Computed values

Compound; Space group; Case; Functional; Result
Al5Ag2Ni; Pmm2; -; PBEsol; "lattice constant a 2.988 Å; lattice constant b 3.788 Å; lattice constant c 10.75 Å; density 5.584 g/cm³; mean distance to the nearest neighbour 2.582 Å; shortest distance from Ag to its first shell of neighbours 2.487 Å"
AlScLa2O6; P4/mmm; under 1.5 GPa; PBE; "lattice constant a 3.962 Å; lattice constant c 7.786 Å; density 6.056 g/cm³; mean distance to the nearest neighbour 2.083 Å; shortest distance from Al to its first shell of neighbours 1.822 Å; longest distance from Al to its first shell of neighbours 1.981 Å"
SrYCoO4; I4mm; -; PBEsol; "lattice constant a 3.697 Å; lattice constant c 11.87 Å; density 6.130 g/cm³; mean distance to the nearest neighbour 2.020 Å"
ordered HgSe0.25Te0.75; R3m; -; PBEsol; "lattice constant a 4.548 Å; lattice constant c 44.47 Å; density 7.906 g/cm³; mean distance to the nearest neighbour 2.760 Å; shortest distance from Se to its first shell of neighbours 2.661 Å; longest distance from Se to its first shell of neighbours 2.731 Å"
V2TiWO8; C2/m; +4.5% [100] uniaxial strain; PBE; "lattice constant a 9.792 Å; lattice constant b 5.826 Å; lattice constant c 4.554 Å; density 5.902 g/cm³; mean distance to the nearest neighbour 1.959 Å; shortest distance from V to its first shell of neighbours 1.953 Å"
ordered Ge2.5Si0.5N4; R-3m; -; PBEsol; "lattice constant a 5.765 Å; lattice constant c 14.10 Å; density 6.180 g/cm³; mean distance to the nearest neighbour 1.907 Å; shortest distance from Ge to its first shell of neighbours 1.872 Å; longest distance from Ge to its first shell of neighbours 1.991 Å"
Si2CGe; R3m; -; PBE; "lattice constant a 3.428 Å; density 3.806 g/cm³; mean distance to the nearest neighbour 2.047 Å"
HfGe4SiN8; C2/m; -; PBEsol; "lattice constant a 10.23 Å; lattice constant b 5.874 Å; lattice constant c 5.910 Å; density 6.978 g/cm³; mean distance to the nearest neighbour 1.927 Å; β of the conventional cell 125.3 °"
SnNi2Hf2; P4/mbm; -0.5% [001] uniaxial strain; PBE; "lattice constant a 7.094 Å; lattice constant c 3.371 Å; density 11.61 g/cm³; mean distance to the nearest neighbour 2.643 Å; shortest distance from Ni to its first shell of neighbours 2.523 Å; longest distance from Ni to its first shell of neighbours 2.801 Å"
Ni3PtSiGe3; Pm; -; PBE; "lattice constant a 5.475 Å; lattice constant b 3.504 Å; lattice constant c 5.908 Å; density 9.041 g/cm³; mean distance to the nearest neighbour 2.372 Å; β of the conventional cell 90.31 °"
Ba3NAs; Pm-3m; -; r2SCAN; "lattice constant a 5.413 Å; density 5.245 g/cm³; mean distance to the nearest neighbour 2.931 Å; shortest distance from As to its first shell of neighbours 3.827 Å; longest distance from As to its first shell of neighbours 3.827 Å"
TiNbAlC; P-3m1; -; LDA; "lattice constant a 3.046 Å; lattice constant c 13.65 Å; density 5.444 g/cm³; mean distance to the nearest neighbour 2.297 Å; shortest distance from Nb to its first shell of neighbours 2.149 Å; longest distance from Nb to its first shell of neighbours 2.149 Å"